Simulation summary

melt-quenched amorphous Ge0.3Sb0.4Te0.3 by r2SCAN with HSE06's shift (remark: a learned potential made the glass) => refractive index at 1550 nm 5.583
melt-quenched amorphous Ge16P15Sb18Te51 by r2SCAN+rVV10 (remark: a learned potential made the glass) => density 5.451 g/cm³, Young's modulus 25.6 GPa, mean coordination 2.79, mean bond length 2.715 Å, formation energy 0.0521 eV/atom
melt-quenched amorphous Hf0.65Te0.35O2 by r²SCAN (remark: a learned potential made the glass) => static dielectric constant 19.3
a-In$_{24.4}$Si$_{9.2}$Ga$_{4.6}$O$_{61.8}$ by r²SCAN (remark: a learned potential made the glass) => static dielectric constant 12.8
melt-quenched amorphous Ge5Se40Te55 by r2SCAN with HSE06's shift (remark: a learned potential made the glass) => refractive index at 1550 nm 4.133
amorphous As19Se63.2Te17.8 by a learned potential => density 4.514 g/cm³, number density 31.29 atoms/nm³, mean coordination 2.21
melt-quenched amorphous Ge40Se38Si22 by r²SCAN (remark: a learned potential made the glass) => static dielectric constant 13.8
melt-quenched amorphous Se73Si27 by r²SCAN (remark: a learned potential made the glass) => static dielectric constant 6.04